[MS2] Ag₅Pd₃Al [Imm2, orthorhombic], +2.4% biaxial strain parallel to (010): mean density of states in a window of roughly ±0.2 eV centred on E_F = 0.312 states/eV per atom